DFT results

TiPdAu (space group I4mm), (100) surface, 8.3 Å film by DFT (PBEsol) -> surface energy per unit area 2.34 J/m2
Mg3Y3CuGe2 (space group P-62m), neutral Y vacancy, 27-atom cell by DFT-LDA -> density of states within about 0.4 eV of the Fermi energy 0.384 states/eV per atom
monoclinic CuScSrTe$_3$(010) surface (space group P2$_1$/m, no. 11), 6.3 Å film by HSEsol (remark: doubtful: it includes the strain energy of another functional's geometry) -> surface energy per unit area 0.69 J/m2
tetragonal BaFMgP(101) surface (space group P4/nmm, no. 129), 7.8 Å film by HISS+SOC -> ionization energy 4.93 eV
hexagonal AlCa$_2$Zn$_3$(10$\bar{1}$0) surface (space group P6$_3$/mmc, no. 194), 9.6 Å film by r2SCAN meta-GGA -> mean nearest-neighbour distance 2.813 Å, height difference between the highest and lowest nuclei in the film 8.416 Å, minimum interatomic distance 2.625 Å
trigonal CCrMoN(11$\bar{2}$0) surface (space group P3m1, no. 156), 8.3 Å film by DFT-LDA -> density of states within about 0.2 eV of the Fermi energy 0.510 states/eV per atom
orthorhombic Sc$_3$Se(001) surface (space group Cmcm, no. 63), 4.2 Å film by vdW-DF3-opt2 (remark: doubtful: it includes the strain energy of another functional's geometry) -> surface energy per unit area 1.62 J/m2
monoclinic HgPbSn$_2$Te$_4$ (space group P2/m, no. 10) by r2SCAN meta-GGA -> lattice parameter a 7.791 Å, unit cell dimension b 4.469 Å, unit cell dimension c 7.818 Å
monoclinic In$_2$S$_2$Se(001) surface (space group C2/c, no. 15), 11.9 Å film by HSE06 hybrid DFT -> calculated band-gap energy 1.92 eV
hexagonal gallium sesquisulfide, B incorporated on the Ga sublattice (site 2 of 2), 1 in 12 by PET-OMat-S+D3(BJ) (machine-learned potential) -> energy of substitution 1.05 eV
orthorhombic MnNiRh$_5$Ta (space group Pmmm, no. 47) by BEEF-vdW -> density of states within about 0.4 eV of the Fermi energy 1.042 states/eV per atom, spin polarization near the Fermi level 17.44 %, maximum site-projected spin moment 3.541 μB, energy relative to the composition-weighted average of TaMnRh$_6$ and TaMnNi$_6$ in their P4/mmm forms 4.299 meV atom⁻¹
monoclinic Hf$_2$N$_3$Zr$_2$ (space group Cm, no. 8), C incorporated on the N sublattice (site 3 of 6), 1 in 18 by MACE-MPA-0 (machine-learned potential) -> energy of substitution 1.34 eV
NdRu₂Ge₂ (space group #139) by TASK -> density of states within about 0.2 eV of the Fermi energy 0.399 states/eV per atom
RuCuAl2 (space group Fm-3m), (110) surface, 10.5 Å film by r2SCAN meta-GGA -> vacuum work function 4.78 eV
monoclinic Hf$_3$N$_8$Nb$_2$Zr$_3$ (space group C2/m, no. 12) by r2SCAN meta-GGA -> density of states within about 0.4 eV of the Fermi energy 0.314 states/eV per atom
cubic BiP$_3$Y$_4$ (space group Pm$\bar{3}$m, no. 221) by r2SCAN meta-GGA -> ΔH$_f$ -1.57 eV per atom